We ran r²SCAN+rVV10//rev-vdW-DF2 on adsorbed MoBr4 on tetragonal MoSi2(112) (Si termination, 6.5 Br/nm² preadsorbed) (simulation cell of 1.24 nm² in the surface plane) (remark: the layer has a lower arrangement that the search missed; a rough estimate, and no saddle; the path's top lies elsewhere) and found that its energy to press the molecule through the layer, relative to the gas is 1.83 eV.
We ran optB88-vdW//rev-vdW-DF2 on Ru(acac)2(CO)2 adsorbed on Ru(0001) precovered with 1.9 acac per nm² (1.59 nm² cell, acac: acetylacetonate) (remark: a rough estimate, and no saddle) and found that its energy to press the molecule through the layer, relative to the gas is 0.09 eV.
When adsorbed WOCl4 on tetragonal WSi2(112) (Si termination, 12.1 O/nm² preadsorbed) (simulation cell of 1.24 nm² in the surface plane) is calculated with r²SCAN+rVV10//rev-vdW-DF2 (remark: may include a further rebuilding of the surface; a rough estimate, and no saddle), the energy to press the molecule through the layer, relative to the gas is 1.23 eV.
We ran optB88-vdW//rev-vdW-DF2 on SiH3N(CH3)2 adsorbed on Si-terminated C54-TiSi2(111) precovered with 3.9 (Cp) per nm² (simulation cell of 1.82 nm² in the surface plane) (remark: the layer has a lower arrangement that the search missed; a rough estimate, and no saddle; the path's top lies elsewhere) and found that its energy to press the molecule through the layer, relative to the gas is 1.41 eV.